First-principles data

Q: What does r2SCAN+rVV10 give for HfCuSr$_{2}$Se$_{5}$ [#36]?
A: The EFG tensor eigenvalue V$_{zz}$ for Cu is -2.59 ×10²¹ V/m², the η$_{Q}$(Cu) is 0.66, the unsigned quadrupole coupling constant (QCC) of Cu is 13.8 MHz, the highest-frequency Cu NQR line is 7.36 MHz, the EFG tensor eigenvalue V$_{zz}$ for Hf is -12.0 ×10²¹ V/m² and the η$_{Q}$(Hf) is 0.24.

Task: estimate the DFT-r2SCAN result for Sn$_{2}$ZnCuBa [#119].
Answer: EFG tensor eigenvalue V$_{zz}$ for Sn 10.9 ×10²¹ V/m² and η$_{Q}$(Sn) 0.31

Task: estimate the DFT-r2SCAN result for Bi$_{2}$In$_{2}$Au$_{2}$Rh [#12].
Answer: EFG tensor eigenvalue V$_{zz}$ for Bi -40.3 ×10²¹ V/m², η$_{Q}$(Bi) 0.32, unsigned quadrupole coupling constant (QCC) of Bi 411 MHz and highest-frequency Bi NQR line 68.0 MHz

Task: estimate the r2SCAN+U result for V$_{2}$InCs$_{2}$F$_{7}$ [#139].
Answer: EFG tensor eigenvalue V$_{zz}$ for Cs 2.25 ×10²¹ V/m², η$_{Q}$(Cs) 0.00, unsigned quadrupole coupling constant (QCC) of Cs 0.186 MHz, highest-frequency Cs NQR line 0.040 MHz, EFG tensor eigenvalue V$_{zz}$ for In 0.176 ×10²¹ V/m² and η$_{Q}$(In) 0.00

Q: What does r2SCAN+rVV10 give for Ba$_{6}$Sb$_{2}$PS [#14]?
A: The EFG tensor eigenvalue V$_{zz}$ for S is -1.50 ×10²¹ V/m², the η$_{Q}$(S) is 0.94, the unsigned quadrupole coupling constant (QCC) of S is 2.51 MHz and the highest-frequency S NQR line is 1.43 MHz.